Simulation summary

Task: estimate the PBEsol result for KNaPtAs2 (Cmcm, no. 63).
Answer: volume per atom 23.9 A^3/atom

Task: estimate the AM05 result for Mg2Cd6TeSSe6 (P1, no. 1) (remark: doubtful: it includes the strain energy of another functional's geometry).
Answer: enthalpy of formation -0.67 eV atom⁻¹